1. Mg7AlPt4 (Imma), dopants on mutually distant sites: DFT-PBEsol density of states within about 0.4 eV of the Fermi energy 0.331 states/eV per atom
2. PdNb2Se6 (C2/m), neutral Se vacancy (site 2 of 3), 27-atom cell: TASK density of states within about 0.4 eV of the Fermi energy 0.199 states/eV per atom
3. Ni5Cu3In4 (P2/m): DFT (r2SCAN) density of states within about 0.4 eV of the Fermi energy 0.490 states/eV per atom
4. SnGe3C2 (P3m1), neutral C vacancy (next to 1 Ge and 3 Sn), 24-atom cell: v2-sregTM density of states within about 0.4 eV of the Fermi energy 0.228 states/eV per atom
5. WV2IrO8 (Imm2), Mo replacing vanadium (Mo_V) (site 2 of 2), 1 out of 6: HSE12s density of states within about 0.4 eV of the Fermi energy 0.000 states/eV per atom, total spin magnetic moment of the cell 8 μ_B, highest spin moment of any atom 1.664 μ_B
6. Re3SnS4Te4 (R3m), neutral vacancy on the S sublattice (V_S) (next to 2 Re), cell size N_atoms = 24: DFT-PBEsol density of states within about 0.4 eV of the Fermi energy 0.430 states/eV per atom
7. HfTa3V8 (P3m1), Bi replacing Ta (Bi_Ta) (next to 4 Ta and 12 V), 16.7% Bi doping: DFT (r2SCAN) density of states within about 0.4 eV of the Fermi energy 1.166 states/eV per atom
8. D022 TaPd3 (I4/mmm), Mn substituting for Pd (site 1 of 2), 1 in 27: BEEF-vdW density of states within about 0.4 eV of the Fermi energy 0.426 states/eV per atom, spin polarization around the Fermi energy -7.82 %, total spin magnetic moment of the cell 3.38 μ_B, highest spin moment of any atom 3.060 μ_B